a-SiO2 (4.1 OH/nm²), etch step (*O)SiF3 + MeOH(g) → *OH + SiF3(OCH3)(g) (MeOH breaking the last Si-O back bond; once the site has reacted with 2 HF), Si site with initial Si-F bond lengths of 1.56, 1.57 and 1.57 Å and Si-O of 1.60 Å, cleavage of the 1.60 Å bond, 1.45 nm² surface cell; HSE06-D3(BJ)//r2SCAN+rVV10 with a CCSD(T) cluster correction (remark: not checked against measurements; one patch of a glass that a learned potential made; one site of one small amorphous model; the surface is metastable, as it has a lower form); adsorption energy of the pre-reaction complex (negative if exothermic): -0.65 eV; ΣE(isolated products) − ΣE(isolated reactants): 0.34 eV; relative energy of the adsorbed product state (separated reactants = 0): -0.31 eV